Computed values

the reaction Ir(MeCp)(chd)* → Ir(cyclo[C(CH2)CHCHCHCH])(chd)* + H* on Ir(111) precovered with 7.4 O per nm² (1.61 nm² cell, chd: 1,3-cyclohexadiene) was studied in r²SCAN+rVV10//rev-vdW-DF2 (remark: the same calculation in rev-vdW-DF2 missed its lab check on clean surfaces' barriers; the barrier may be too high, as the path starts above the reactants' lowest state; any barrier to entering the layer is left out), where its energy of the transition state relative to the gas-phase reactant equals -0.34 eV.